Simulation summary

amorphous In-Ga-O with In:Ga = 1:2, O atom (bonded to 3 In and 1 Ga at 1.84 to 2.53 Å), pristine, quenched model 4 / r2SCAN with semicore states (remark: such values missed their lab check; a learned potential made the glass) / quadrupole coupling C_Q of ¹⁷O: -1.60 MHz
amorphous In-Ga-Zn-O (In:Ga:Zn = 1:3:2), O atom (bonded to 3 Ga; 2.97 Å from the defect) at an O vacancy holding one H (charge +1; as H on metal; the missing O was bonded to 1 Ga and 3 Zn; nearest metals Zn at 1.9 Å, Zn at 1.9 Å, Ga at 2.4 Å, Zn at 3.0 Å and Ga at 3.4 Å) / r2SCAN (remark: such values missed their lab check; a learned potential made the glass) / quadrupole coupling C_Q of ¹⁷O: -3.86 MHz / field-gradient asymmetry η: 0.87
amorphous In-Ga-O with In:Ga = 1:5, O atom (bonded to 1 In and 2 Ga; 3.82 Å from the defect) at interstitial H (charge +1; as a hydroxyl; nearest metals Ga at 2.4 Å, Ga at 2.5 Å, Ga at 2.9 Å, In at 3.0 Å and Ga at 3.1 Å) / r2SCAN (remark: such values missed their lab check; a learned potential made the glass; includes a lasting rearrangement of the glass) / quadrupole coupling C_Q of ¹⁷O: 5.11 MHz / field-gradient asymmetry η: 0.23
amorphous In-Ga-Zn-O (In:Ga:Zn = 4:1:1), O atom (neighbours Ga at 1.89 Å (which has 4 O), Ga at 1.97 Å (4 O), Zn at 2.10 Å (4 O), In at 2.19 Å (5 O); 2.48 Å from the defect) at an O vacancy holding one H (charge -1; as H on metal; the missing O was bonded to 2 In, 1 Ga and 1 Zn; nearest metals Zn at 2.0 Å, In at 2.2 Å, In at 2.3 Å, Ga at 2.5 Å and Ga at 3.3 Å) / HSE06 on r2SCAN geometries (remark: such values missed their lab check; a learned potential made the glass; it may ionize in a larger cell; metals trap two of the electrons, and in HSE06 such forms are almost never as stable as charge +1) / quadrupole coupling C_Q of ¹⁷O: 2.76 MHz / field-gradient asymmetry η: 0.44
amorphous In-Zn-O with In:Zn = 5:1, O atom (bonded to 2 In and 1 Zn; 3.68 Å from the defect) at an O vacancy (charge 0; the missing O was bonded to 4 In; nearest metals In at 1.9 Å, In at 2.3 Å, In at 2.5 Å, In at 2.7 Å and Zn at 3.1 Å) / LAK on r2SCAN geometries (remark: such values missed their lab check; a learned potential made the glass; it may ionize in a larger cell) / quadrupole coupling C_Q of ¹⁷O: 4.70 MHz
a-InGaZnO$_{4}$ obtained at a quenching rate of 3 K ps⁻¹, O atom (bonded to 2 Ga and 1 Zn; 3.37 Å from the defect) at interstitial H (charge -1; as a hydroxyl; nearest metals Ga at 2.3 Å, Zn at 2.4 Å, Zn at 2.5 Å, Zn at 2.6 Å and In at 2.6 Å) / LAK on r2SCAN geometries (remark: such values missed their lab check; a learned potential made the glass; it may ionize in a larger cell; metals trap two of the electrons, and in HSE06 such forms are almost never as stable as charge +1) / quadrupole coupling C_Q of ¹⁷O: 4.30 MHz
amorphous In-Ga-Zn-O (In:Ga:Zn = 1:4:1), O atom (bonded to 2 Ga and 2 Zn; to 1 Ga and 2 Zn without the defect; 3.89 Å from the defect) at an O vacancy (charge +2; the missing O was bonded to 1 In, 1 Ga and 1 Zn; nearest metals Ga at 2.0 Å, Zn at 2.3 Å, In at 2.8 Å, Ga at 3.1 Å and Zn at 3.1 Å) / LAK on r2SCAN geometries (remark: such values missed their lab check; a learned potential made the glass; includes a lasting rearrangement of the glass) / quadrupole coupling C_Q of ¹⁷O: -3.19 MHz
amorphous Ga-Zn-O with Ga:Zn = 1:1, O atom (of a hydroxyl; neighbours Zn at 1.96 Å (which has 5 O), Zn at 2.08 Å (4 O); H at 0.970 Å; 0.97 Å from the defect) at interstitial H (charge -1; as a hydroxyl; nearest metals Ga at 2.5 Å, Zn at 2.6 Å, Zn at 2.8 Å, Zn at 2.8 Å and Ga at 3.1 Å) / r2SCAN (remark: such values missed their lab check; a learned potential made the glass; metals trap two of the electrons; includes a lasting rearrangement of the glass; the sign means little, as η is near 1) / quadrupole coupling C_Q of ¹⁷O: 6.51 MHz / field-gradient asymmetry η: 0.93
amorphous In-Ga-Zn-O (In:Ga:Zn = 3:1:1), O atom (bonded to 4 In; 2.98 Å from the defect) at interstitial H (charge -1; as a hydroxyl; nearest metals Zn at 2.5 Å, In at 2.6 Å, In at 2.6 Å, Ga at 2.6 Å and In at 2.9 Å) / LAK on r2SCAN geometries (remark: such values missed their lab check; a learned potential made the glass; metals trap two of the electrons, and in HSE06 such forms are almost never as stable as charge +1; includes a lasting rearrangement of the glass) / quadrupole coupling C_Q of ¹⁷O: 1.94 MHz
amorphous Ga-Zn-O with Ga:Zn = 2:1, O atom (bonded to 2 Ga and 1 Zn at 1.81 to 1.88 Å), pristine, quenched model 5 / r2SCAN with semicore states (remark: such values missed their lab check; a learned potential made the glass) / quadrupole coupling C_Q of ¹⁷O: 4.08 MHz
amorphous Ga-Zn-O with Ga:Zn = 1:5, O atom (bonded to 3 Zn; 2.81 Å from the defect) at an O vacancy holding two H (charge +2; as one H on metal and a hydroxyl; the missing O was bonded to 1 Ga and 3 Zn; nearest metals Ga at 1.8 Å, Zn at 1.9 Å, Zn at 2.5 Å, Ga at 3.2 Å and Zn at 3.2 Å) / LAK on r2SCAN geometries (remark: such values missed their lab check; a learned potential made the glass) / quadrupole coupling C_Q of ¹⁷O: 3.13 MHz
amorphous In-Ga-O with In:Ga = 2:1, O atom (bonded to 3 In and 1 Ga; 3.19 Å from the defect) at an O vacancy (charge 0; the missing O was bonded to 2 In and 1 Ga; nearest metals In at 1.7 Å, Ga at 1.9 Å, In at 2.4 Å, In at 3.4 Å and In at 3.4 Å) / LAK on r2SCAN geometries (remark: such values missed their lab check; a learned potential made the glass; it may ionize in a larger cell) / quadrupole coupling C_Q of ¹⁷O: 4.09 MHz
amorphous Ga-Zn-O with Ga:Zn = 1:2, O atom (bonded to 1 Ga and 2 Zn; 2.83 Å from the defect) at interstitial H (charge +1; as a hydroxyl; nearest metals Zn at 2.3 Å, Zn at 2.4 Å, Ga at 2.5 Å, Zn at 2.5 Å and Zn at 2.5 Å) / HSE06 on r2SCAN geometries (remark: such values missed their lab check; a learned potential made the glass) / quadrupole coupling C_Q of ¹⁷O: 5.54 MHz
amorphous In-Ga-Zn oxide (In:Ga:Zn = 2:3:1), O atom (bonded to 2 Ga and 2 Zn; 3.60 Å from the defect) at interstitial H (charge -1; as H on metal; nearest metals Ga at 1.9 Å, Ga at 2.0 Å, In at 2.0 Å, Zn at 2.6 Å and In at 3.3 Å) / HSE06 on r2SCAN geometries (remark: such values missed their lab check; a learned potential made the glass; usually not the lowest form at this charge) / quadrupole coupling C_Q of ¹⁷O: 1.68 MHz
amorphous In-Ga-Zn oxide (In:Ga:Zn = 5:1:6), O atom (bonded to 1 In and 3 Zn; 2.85 Å from the defect) at interstitial H (charge -1; as H on metal; nearest metals Zn at 1.6 Å, Zn at 1.7 Å, In at 3.1 Å, In at 3.4 Å and Zn at 3.4 Å) / LAK on r2SCAN geometries (remark: such values missed their lab check; a learned potential made the glass; usually not the lowest form at this charge; includes a lasting rearrangement of the glass) / quadrupole coupling C_Q of ¹⁷O: -2.33 MHz
amorphous Ga2O3, O atom (bonded to 3 Ga; 3.69 Å from the defect) at interstitial H (charge -1; as a hydroxyl; nearest metals Ga at 2.4 Å, Ga at 2.6 Å, Ga at 2.6 Å, Ga at 2.7 Å and Ga at 2.8 Å) / HSE06 on r2SCAN geometries (remark: such values missed their lab check; a learned potential made the glass; metals trap two of the electrons; includes a lasting rearrangement of the glass) / quadrupole coupling C_Q of ¹⁷O: 5.58 MHz
amorphous In-Zn oxide (In:Zn = 1:2), O atom (bonded to 1 In and 3 Zn; 3.15 Å from the defect) at an O vacancy (charge 0; the missing O was bonded to 4 Zn; nearest metals Zn at 1.6 Å, Zn at 1.7 Å, Zn at 1.8 Å, Zn at 2.4 Å and Zn at 3.4 Å) / LAK on r2SCAN geometries (remark: such values missed their lab check; a learned potential made the glass; the sign means little, as η is near 1) / quadrupole coupling C_Q of ¹⁷O: -1.38 MHz
amorphous In-Zn-O with In:Zn = 1:3, O atom (bonded to 1 In and 2 Zn; to 1 In and 3 Zn without the defect; 3.01 Å from the defect) at an O vacancy holding one H (charge +1; as H on metal; the missing O was bonded to 1 In and 3 Zn; nearest metals In at 1.8 Å, Zn at 2.1 Å, Zn at 2.2 Å, Zn at 2.2 Å and In at 3.3 Å) / LAK on r2SCAN geometries (remark: such values missed their lab check; a learned potential made the glass) / quadrupole coupling C_Q of ¹⁷O: 4.17 MHz
amorphous In-Ga-Zn-O (In:Ga:Zn = 1:1:2), O atom (bonded to 1 Ga and 3 Zn; to 3 Zn without the defect; 3.56 Å from the defect) at interstitial H (charge +1; as a hydroxyl; nearest metals Ga at 2.5 Å, In at 2.7 Å, Zn at 2.7 Å, Zn at 2.7 Å and Zn at 2.9 Å) / HSE06 on r2SCAN geometries (remark: such values missed their lab check; a learned potential made the glass) / quadrupole coupling C_Q of ¹⁷O: -1.61 MHz
amorphous In-Zn-O with In:Zn = 1:5, O atom (bonded to 2 In and 2 Zn at 1.98 to 2.40 Å), pristine, quenched model 6 / LAK on r2SCAN geometries (remark: such values missed their lab check; a learned potential made the glass) / quadrupole coupling C_Q of ¹⁷O: 2.66 MHz
In$_{2}$O$_{3}$ with an amorphous structure, O atom (bonded to 4 In; 2.93 Å from the defect) at an O vacancy with one H 3.8 Å away (charge -1; as H on metal; the missing O was bonded to 3 In; the metals nearest to the vacant site are In at 1.8 Å, In at 1.9 Å, In at 2.2 Å, In at 3.5 Å and In at 3.5 Å) / HSE06 on r2SCAN geometries (remark: such values missed their lab check; a learned potential made the glass; it may ionize in a larger cell; metals trap two of the electrons, and in HSE06 such forms are almost never as stable as charge +1) / quadrupole coupling C_Q of ¹⁷O: -1.06 MHz
amorphous In-Ga-Zn oxide (In:Ga:Zn = 10:1:1), O atom (bonded to 3 In; 2.66 Å from the defect) at an O vacancy (charge 0; the missing O was bonded to 3 In and 1 Zn; nearest metals In at 2.1 Å, In at 2.1 Å, Zn at 2.6 Å, In at 2.9 Å and Zn at 3.7 Å) / r2SCAN (remark: such values missed their lab check; a learned potential made the glass) / quadrupole coupling C_Q of ¹⁷O: 4.74 MHz / field-gradient asymmetry η: 0.18
amorphous In-Ga-Zn-O (In:Ga:Zn = 5:1:3), O atom (bonded to 1 In and 3 Zn; 3.35 Å from the defect) at interstitial H (charge +1; as a hydroxyl; nearest metals In at 2.5 Å, In at 2.6 Å, Zn at 2.6 Å, In at 2.7 Å and Zn at 2.7 Å) / r2SCAN (remark: such values missed their lab check; a learned potential made the glass) / quadrupole coupling C_Q of ¹⁷O: 2.81 MHz / field-gradient asymmetry η: 0.82
amorphous In-Zn-O with In:Zn = 1:1, O atom (bonded to 2 In and 2 Zn; 1.60 Å from the defect) at an O vacancy holding two H (charge +2; as one H on metal and a hydroxyl; the missing O was bonded to 3 In and 1 Zn; nearest metals Zn at 1.8 Å, In at 2.2 Å, In at 2.3 Å, In at 2.8 Å and In at 3.0 Å) / HSE06 on r2SCAN geometries (remark: such values missed their lab check; a learned potential made the glass) / quadrupole coupling C_Q of ¹⁷O: 2.00 MHz